DFT results

| Formula | Symmetry | System | Theory | Result |
|---|---|---|---|---|
| KMg2Cd2As3 | R-3m, #166 | (11-20) surface plane, d_slab = 8.8 Å | HSE06 hybrid DFT | calculated energy gap 1.58 eV |
| CoNi4 | I4/m, #87 | - | EAM (force field) | arithmetic mean of the Voigt and Reuss shear moduli 80.68 GPa; E_VRH 210.5 GPa; elastic constant C11 265.7 GPa; elastic constant C12 122.7 GPa; elastic constant C13 149.6 GPa; elastic constant C33 239.2 GPa |
| Ru2Al3 | I4/mmm, #139 | Na dopant on a Ru site (NaRu), 1/10 substitution | rev-vdW-DF2 | near-Fermi-level density of states (DOS, window half-width ≈ 0.4 eV) 0.325 states/eV per atom |
| Cd4S3Se | Cm | - | r2SCAN meta-GGA | E_f -0.78 eV per atom |
| ordered Hf0.5Ti1.5CN | P4mm, #99 | Mo dopant on a Ti site (MoTi) (site 1 of 3), 1/12 substitution | TASK | near-Fermi-level density of states (DOS, window half-width ≈ 0.4 eV) 0.291 states/eV per atom |
| strontium orthosilicate | Fddd, #70 | (001) surface plane, d_slab = 16.1 Å | DFT (PBEsol) | CBM depth below vacuum 2.28 eV |
| bismuth indate | R3c, #161 | Ti dopant on a Bi site (TiBi), 1/8 substitution | DFT (PBEsol) | net magnetic moment of the simulation cell (spin only) 1 μB; maximum spin magnetic moment on a single atom 0.545 μB |
| Sr3Sn2O7 | Cmcm, #63 | - | r2SCAN meta-GGA | E_f -2.58 eV per atom |
| ZrPtSi2 | Cmcm, #63 | (001) surface plane, d_slab = 3.9 Å | r2SCAN+SOC | calculated energy gap 0.00 eV |
| Zr8N3O2 | C2/m, #12 | Sn dopant on a Zr site (SnZr) (next to 2 N and 2 O), 1/16 substitution | SevenNet-l3i5 (machine-learned potential) | substitution energy E_sub 2.13 eV |
| LaYPS | R3m | neutral S vacancy, 52-atom cell | HSEsol | near-Fermi-level density of states (DOS, window half-width ≈ 0.4 eV) 0.291 states/eV per atom |
| RuCuAl2 | Fm-3m, #225 | (110) surface plane, d_slab = 6.3 Å | HSE06 hybrid DFT | near-Fermi-level density of states (DOS, window half-width ≈ 0.2 eV) 0.316 states/eV per atom |
| Sc6MnAs2 | P-62m, #189 | - | PBEsol+DMFT | largest screened d-shell local moment in the paramagnetic phase 0.190 μB; largest instantaneous d-shell moment m_inst 2.090 μB; mass enhancement factor 1.037 |
| La3Ag2Al4 | C2/m | - | r2SCAN meta-GGA | shortest interatomic distance 2.688 angstrom |
| stannite Cu2HgGeS4 | - | Pb dopant on a Cu site (PbCu), 1/8 substitution | SevenNet-0 (machine-learned potential) | substitution energy E_sub 0.69 eV |
| ordered Sn0.5Ge0.5S0.5Se0.5 | P2_1/m, #11 | nanosheet, 2-layer stack | HSE06@PBE | calculated Eg (direct) 1.622 eV |